Simulation summary

Task: estimate the WC result for MgCdHg$_2$S$_4$ (space group R3m, no. 160) (remark: doubtful: it includes the strain energy of another functional's geometry).
Answer: formation energy -0.6 eV per atom

Q: What does N12 give for Nb$_3$Mo$_{13}$ (space group Amm2, no. 38) (-2.4% (001) biaxial strain)?
A: The computed band gap is 0.0 eV.

Q: What does MACE-MPA-0 (machine-learned potential) give for Ti$_3$GaN (space group Cmcm, no. 63)?
A: The shear modulus (Hill average) is 84.92 GPa, the Young's modulus (Hill average) is 213.2 GPa, the Poisson's ratio (Hill average) is 0.255, the longitudinal speed of sound in a polycrystal is 6.874 km/s, the transverse speed of sound in a polycrystal is 3.941 km/s and the elastic Debye temperature is 543.3 K.

Q: What does PBEsol give for Ba$_2$Ir$_3$O$_8$ (space group C2/m, no. 12)?
A: The computed band gap is 0.0 eV.